First-principles data

InGa5P6 (Cm), (010) surface, 5.8 Å film
functional: PBEsol
ionization energy: 5.4 eV

YNi$_2$B$_2$C (I4/mmm), neutral Ni vacancy defect, 30-atom cell
functional: r2SCAN
density of states within about 0.4 eV of the Fermi level: 0.361 states/eV per atom